Computed values

| crystal | space group | functional | density of electronic states g(E) within roughly 0.4 eV on either side of the Fermi level [states/eV per atom] |
|---|---|---|---|
| AgPt2Zr | I4/mmm, No. 139 | HSE03 | 0.318 |